| formula | symmetry | case | method | remark | result |
|---|---|---|---|---|---|
| orthorhombic N5 Sc4 Y1 | Immm | +1.6% biaxial strain in the (001) plane | r²SCAN | - | energy relative to the unstrained cell 8.309 meV/atom; mean in-plane stress, positive in tension 6.994 GPa |
| orthorhombic Cr1 Ga4 | Immm | - | PBE | not the ground state | magnetic moment 0.60 μB/atom |
| Rh | Fm-3m | at 6 GPa | PBE | - | density of states within about 0.2 eV of the Fermi level 1.239 states/eV per atom; mean Fermi velocity 6.349 10⁵ m/s |
| KScF4 | I-4m2 | - | PBEsol | - | hole mass (harmonic mean over directions) 3.762 m_e |